We ran B2GP-PLYP-D3(BJ)//ωB97X-D3(BJ) on the gas-phase dissociative electron attachment e⁻ + In(allyl)Me2 → In(allyl)Me + CH3⁻ (remark: not checked against measurements) and found that its 0 K thermochemical threshold energy is 2.62 eV. When the reaction HfCl4 → HfCl3* + Cl* at a full inhibitor layer of benzenethiol (bound by PhSH → C6H5* + S* + ½ H2; 2.0 per nm²), less one molecule per cell, on pristine W(110) (1.48 nm² cell, gas at 10 Pa) is calculated with transition-state theory on optB88-vdW//r2SCAN+rVV10 (remark: not checked against measurements; with estimated vibrations), the activation energy of the reaction from the adsorbed state, from the local Arrhenius slope at 250 °C is 0.27 eV, the log k (base 10, k in s⁻¹) for the surface reaction from the adsorbed state at 250 °C is 10.6, the lg(k_rev/s⁻¹), T = 250 °C is 8.3 and the log10 of the site-normalized forward reaction rate in s⁻¹ at 250 °C, treating the reaction as irreversible is 4.1. We ran r2SCAN molecular dynamics on the recoil ejection of NH from the surface of (0001) face of β-Si₃N₄ with 6.0 × 10¹⁴ NH₂/cm² and 6.0 × 10¹⁴ NH/cm² (kick along the outward normal to the group NH as a whole, which has 2 N-Si bonds to the surface and whose N lies 2.35 Å below the highest atom, 1.50 nm² cell at 0 K, one trajectory after a recoil of 11.26 eV) and found that its peak force opposing NH ejection is 6.90 eV/Å, its NH displacement along the outward normal at peak force is 0.8 angstrom, its angle between the NH velocity and the surface normal at the moment of escape is 36 °, its parallel kinetic energy E∥ of NH on clearing the surface is 0.14 eV, its rotation-vibration kinetic energy of the NH fragment as it breaks free of the surface is 0.04 eV and its lattice kinetic energy as the departing NH clears the slab is 2.75 eV. When an isolated Cu adatom at an Ge-alloyed A-type step edge on Cu(111) (Ge in alternate edge sites) is calculated with transition-state theory on RPBE with r2SCAN+rVV10's prefactor (remark: the same calculation in r2SCAN+rVV10 missed its lab check on barriers; the added element's arrangement is assumed; the prefactor is assumed, and may be tenfold off), the Γex per path for step descent at 25 °C is 9.1e+09 s⁻¹, the Γex per path for step descent at 100 °C is 2.7e+10 s⁻¹ and the Γex per path for step descent at 250 °C is 9.3e+10 s⁻¹. When polar orthorhombic (Pca21) HfO2 with Si on 12.5% of the cation sites, with the dopants filling adjacent cation planes in turn, normal to the polar phase's a axis (stress-free, Hf28Si4O64 cell) is calculated with HSE06 hybrid DFT (remark: not checked against measurements), the ⟨ε∞⟩ is 4.31. We ran optB88-vdW//rev-vdW-DF2 on the reaction Al(iPr-amd)* → Al* + iPr-amd* on Al/Co-terminated CoAl(110) (iPr-amd: N,N'-diisopropylacetamidinate) (remark: the same calculation in rev-vdW-DF2 missed its lab check; the program warned about an electronic state; DFT didn't follow the whole path) and found that its forward activation barrier from the adsorbed reactant is 2.07 eV. When an O atom (bonded to 1 In, 1 Ga and 2 Zn at 1.87 to 2.17 Å) in amorphous In-Ga-Zn-O (In:Ga:Zn = 3:1:2) (defect-free, quenched sample 3) is calculated with r2SCAN meta-GGA (remark: such values missed their lab check; a learned potential made the glass), the ¹⁷O quadrupole coupling constant (C_Q) is 2.45 MHz and the η (EFG) is 0.86. We ran r2SCAN meta-GGA on a single interstitial Ag atom in a-TaB₂ (relaxed from the largest voids, mean over sites) (remark: a learned potential made the glass) and found that its Bader charge of Ag at rest is -0.18 e, its V_Bader(Ag) at the energy minimum is 14.8 Å³, its magnetic moment on Ag at its relaxed site is 0.0 Bohr magnetons and its minimum interatomic distance to Ag at its resting site is 2.19 angstrom.